Simulation summary

[PBEsol] trigonal ordered Cd0.5Zn0.5S (space group P3m1): calculated direct band gap = 1.305 eV
[PBEsol] MoVN2 (space group P4/mmm): mean Fermi speed = 4.403 10⁵ m/s